Simulation summary

Task: estimate the r2SCAN with HSE06 band edges result for the point defect N_O in Ta9VO25 (I-4) (8g (0.06, 0.43, 0.49)) (remark: further charges may be stable).
Answer: emission bandwidth at 300 K for electron capture by a center of charge 0 0.72 eV

Task: estimate the r2SCAN+rVV10 with HSE06 band edges result for the point defect As_Se in AlSiSe3 (P-31m).
Answer: emission bandwidth at 300 K for electron capture by a center of charge 0 0.42 eV

Q: What does r2SCAN+rVV10 with HSE06 band edges give for a cobalt-for-neodymium substitution in KNdS₂ (R3̄m, rhombohedral)?
A: The emission bandwidth at 300 K for electron capture by a center of charge 0 is 0.45 eV.

Task: estimate the r2SCAN with HSE06 band edges result for the point defect N_O in Ba6SnNb4O18 (R-3m) (18h position, fractional coordinates 0.16, 0.84, 0.69) (remark: further charges may be stable).
Answer: emission bandwidth at 300 K for electron capture by a center of charge 0 0.70 eV

Task: estimate the r2SCAN with HSE06 band edges result for the point defect Zn_Ga in hexagonal Ga2S3 (Wyckoff position 6a (0.01, 0.33, 0)) (remark: further charges may be stable).
Answer: emission bandwidth at 300 K for electron capture by a center of charge 0 0.37 eV

Task: estimate the r2SCAN with HSE06 band edges result for the point defect Br_Se in FeSbSe (P21/c).
Answer: photoluminescence linewidth at 300 K for recombination of a valence-band hole with the defect in charge state 0 0.20 eV

Q: What does r2SCAN with HSE06 band edges give for the point defect Al_Si in LiAlSi2O6 (C2/c)?
A: The emission bandwidth at 300 K for electron capture by a center of charge 0 is 0.82 eV.

Q: What does r2SCAN with HSE06 band edges give for the point defect Ca_Y in YMgInS4 (Imma) (remark: further charges may be stable)?
A: The emission bandwidth at 300 K for electron capture by a center of charge 0 is 0.43 eV.